r²SCAN gives Gd2W3O12 in Pbcn an avg. Bader vol. (Gd) of 15.2 Å³, an avg. Bader vol. (W) of 12.1 Å³ and an avg. Bader vol. (O) of 19.9 Å³.